Computed values

Within r²SCAN ΔSCF, Mg on Hf's site next to a vacancy of O in monoclinic HfO2 (space group P21/c) (charge -2, on the O site with 4 Hf at 2.14 to 2.25 Å, atom: Mg with 6 O at 2.02 to 2.44 Å, part of the defect) (remark: such values missed their lab check, which had only other elements; the frozen core may make Mg's shifts 10 to 20% too large) is found to have a Mg 2p BE shift referenced to the magnesium-on-hafnium defect with charge -2 of -0.21 eV, an initial-state term of ΔEB(Mg 2p) (reference: Mg on the Hf site, defect charge -2) of 0.00 eV and a final-state screening term in ΔEB(Mg 2p) relative to Mg_Hf(q = -2) of -0.21 eV.
Mg on Si's site next to Mg on Si's site in alpha-quartz SiO2 (space group P3221) (charge 0, atom: Mg with 4 O at 1.88 to 2.16 Å, part of the defect) was studied in r²SCAN ΔSCF (remark: such values missed their lab check, which had only other elements; the frozen core may make Mg's shifts 10 to 20% too large), where its Mg 2p BE shift referenced to the magnesium-on-silicon defect with charge -2 equals 4.31 eV, its initial-state term of ΔEB(Mg 2p) (reference: Mg on the Si site, defect charge -2) equals 4.26 eV and its final-state screening term in ΔEB(Mg 2p) relative to Mg_Si(q = -2) equals 0.05 eV.
A defect pair of Zn-site Mg and Zn-site Sn in B4 ZnO (charge +2, atom: Mg with 4 O at 1.93 to 2.03 Å, part of the defect) was studied in HSE06 ΔSCF on r²SCAN geometries (remark: such values missed their lab check, which had only other elements; the frozen core may make Mg's shifts 10 to 20% too large), where its Mg 2p BE shift referenced to the magnesium-on-zinc defect with charge 0 equals 1.07 eV.
Within r²SCAN ΔSCF, a defect pair of the H interstitial and the H interstitial in rock-salt MgO (charge 0, atom: Mg with 6 O at 1.92 to 2.14 Å, 2.6 Å from the defect) (remark: such values missed their lab check, which had only other elements; the frozen core may make Mg's shifts 10 to 20% too large) is found to have a Mg 2p binding energy shift with respect to the pristine bulk of -0.25 eV, an initial-state component of the magnesium 2p XPS chemical shift, referenced to the defect-free host of -0.22 eV and a final-state contribution to the Mg 2p core-level shift relative to the perfect crystal of -0.03 eV.